Calculated properties

Y4N2Po3 in C2/m / DFT (r2SCAN) / rigidity modulus 18 GPa / tensile modulus 45 GPa
CaFe2O4 in Cmcm / r²SCAN+U / rigidity modulus 91 GPa / tensile modulus 233 GPa
AsS2 in P21 / r²SCAN+rVV10 / rigidity modulus 12 GPa / tensile modulus 30 GPa
Al2CuNaS4 in Pc / DFT (r2SCAN) / rigidity modulus 22 GPa / tensile modulus 60 GPa